[a mean-field microkinetic model on RPBE//rev-vdW-DF2 (worse than guessing on published processes)] Ir(MeCp)(cod)/purge/HCHO/purge thermal ALD cycle for Ir growth on Ir(111), doses: 10 Pa for 2 s then 100 Pa for 10 s, with 5 s purges, cod: 1,5-cyclooctadiene (remark: this model missed its lab check; the model has no sink for the precursor's carbon, so any that stays limits growth; no growth of Ir; that may be false, as this functional puts deposition too far uphill): net growth per cycle (GPC) of Ir at 100 °C = 0.00 atoms/nm², net growth per cycle (GPC) of Ir at 200 °C = 0.00 atoms/nm², net growth per cycle (GPC) of Ir at 300 °C = 0.00 atoms/nm², net growth per cycle (GPC) of Ir at 400 °C = 0.00 atoms/nm²